{"formula": "alpha-quartz SiO2", "sg": "P3221", "case": "Al on Si's site next to Sn on Si's site, net spin 2 μB at charge +1 and 1 μB at charge 0, in a metastable form at charge 0", "xc": "DD-r2SCAN", "remark": "such values missed their lab check", "Franck–Condon relaxation energy in charge state +1 after a vertical transition from charge state 0 [eV]": 1.51, "HR factor, q = +1, starting at the q = 0 geometry": 44, "effective phonon energy at charge +1, +1/0 configuration coordinate [meV]": 29, "Franck–Condon relaxation energy in charge state 0 after a vertical transition from charge state +1 [eV]": 1.81, "HR factor, q = 0, starting at the q = +1 geometry": 44, "effective phonon energy at charge 0, +1/0 configuration coordinate [meV]": 35}
{"formula": "monoclinic O2Zr", "sg": "P21/c", "case": "Be(Zr) defect, spin-polarized, total moment 0 μB at charge state 0 and 1 μB at charge state -1, not the lowest-energy structure but a metastable one at charge state 0", "xc": "r2SCAN", "remark": "it has rearranged away from the named sites; the same atoms are lower as another defect; one charge is never the lowest (negative U); from an extrapolated curve; such values missed their lab check", "Franck–Condon relaxation energy in charge state 0 after a vertical transition from charge state -1 [eV]": 1.16, "HR factor, q = 0, starting at the q = -1 geometry": 19, "Franck–Condon relaxation energy in charge state -1 after a vertical transition from charge state 0 [eV]": 3.99, "HR factor, q = -1, starting at the q = 0 geometry": 110}
{"formula": "cubic Y2O3", "sg": "Ia-3", "case": "Bi on Y's site, on the Y site with 6 O neighbours at a mean 2.28 Å, net spin 0 μB at charge -2 and 1 μB at charge -3, in a metastable form at charge -3", "xc": "HISS", "remark": "one charge is never the lowest (negative U); from an extrapolated curve; such values missed their lab check", "Franck–Condon relaxation energy in charge state -3 after a vertical transition from charge state -2 [eV]": 1.33, "HR factor, q = -3, starting at the q = -2 geometry": 56}
{"formula": "zircon-type HfO4Si", "case": "Mn(Hf) defect, spin magnetic moments of 5 and 4 μB in charge states +2 and +1, respectively", "xc": "DD-r2SCAN", "remark": "the spin is unsure; such values missed their lab check", "Franck–Condon relaxation energy in charge state +1 after a vertical transition from charge state +2 [eV]": 1.88}